DFT results

GGA-PBE gives a (11-20) slab of WC-type MoP (film thickness 6.5 Å) a WF of 4.55 eV.